[DFT-r2SCAN] Sr₃HfTi₂O₉ in P4/mmm, uniaxial [001] strain of +2.4%, laterally clamped: hole effective mass mh* harmonically averaged over directions = 1.675 m_e, strain energy per atom = 7.199 meV per atom, uniaxial stress (tension positive) = 7.666 GPa
[LAK] SnAl₂HfO₆ in P4/mmm: hole effective mass mh* harmonically averaged over directions = 0.414 m_e
[DFT-PBEsol] PbMgSeTe in R3m: hole effective mass mh* harmonically averaged over directions = 0.279 m_e
[DFT-PBEsol] Cd₂Bi₂S₄IBr in Cm, (001) plane strained biaxially by +3.6%: hole effective mass mh* harmonically averaged over directions = 1.134 m_e, strain energy per atom = 12.34 meV per atom, average in-plane stress (tensile positive) = 2.119 GPa
[PBE+U] Pb₃ZrTi₂O₉ in Cmmm (remark: doubtful): hole effective mass mh* harmonically averaged over directions = 0.468 m_e
[PBE+D3(BJ)] In6Se5S, sheet, -1% uniaxial strain along a shortest lattice vector (remark: doubtful): hole effective mass mh* harmonically averaged over directions = 3.973 m_e
[DFT-PBE] Al₃P₂As in Imm2: hole effective mass mh* harmonically averaged over directions = 0.320 m_e
[DFT-r2SCAN] CdSc₂Te₄ in I4̄: hole effective mass mh* harmonically averaged over directions = 2.266 m_e